First-principles data

crystal, system, theory, mh* (harmonic average over directions) [m0]
hexagonal MoTe2, at a pressure of 1.5 GPa, rev-vdW-DF2, 1.450